The strontium–aluminum complex (Sr_Hf–Al_Hf) in baddeleyite-type HfO2 (q = -3) was studied in r2SCAN, where its net atomic charge from Bader analysis for one O atom 1.0 Å from the center of the defect equals -1.44 e, its net atomic charge from Bader analysis for one O atom 2.1 Å from the center of the defect equals -1.39 e, its net atomic charge from Bader analysis for one O atom 2.3 Å from the center of the defect equals -1.41 e, its net atomic charge from Bader analysis for one O atom 2.6 Å from the center of the defect equals -1.35 e, its net atomic charge from Bader analysis for one Hf atom 2.9 Å from the center of the defect equals 2.61 e and its net atomic charge from Bader analysis for one Hf atom 3.0 Å from the center of the defect equals 2.63 e. The hydrogen–zirconium complex (H_i–Zr_La) in hexagonal La2O3 (#164) (charge +2, on the O site with 4 La at 2.37 to 2.45 Å, atom: O with 1 H at 0.99 Å, 5 La at 2.54 to 2.96 Å and 2 O at 2.64 to 2.88 Å, 1.0 Å from the defect) was studied in r2SCAN, where its ground-state Bader charge of O equals -1.43 e and its shift in the QTAIM atomic charge of O from its value in the defect-free crystal equals 0.01 e. The oxygen–titanium complex (O_i–Ti_In) in cubic In2O3 (net charge +1, at the In lattice position having 6 O atoms 2.13 to 2.23 Å away) was studied in r2SCAN, where its net atomic charge from Bader analysis for one O atom 1.0 Å from the center of the defect equals -0.64 e, its net atomic charge from Bader analysis for one O atom 1.5 Å from the center of the defect equals -0.69 e, its average Bader charge of 2 O atoms 2.1 Å from the defect center equals -1.25 e, its net atomic charge from Bader analysis for one O atom 2.2 Å from the center of the defect equals -1.27 e, its net atomic charge from Bader analysis for one O atom 2.7 Å from the center of the defect equals -1.26 e and its net atomic charge from Bader analysis for one O atom 2.9 Å from the center of the defect equals -1.27 e. C on O's site next to Y on Zr's site in monoclinic ZrO2 (P21/c) (charge -1, on the O site with 4 Zr at 2.15 to 2.27 Å, atom: O with 2 Zr at 2.01 to 2.11 Å and 1 Y at 2.22 Å, 2.2 Å from the defect) was studied in r2SCAN, where its ground-state Bader charge of O equals -1.31 e and its shift in the QTAIM atomic charge of O from its value in the defect-free crystal equals -0.01 e.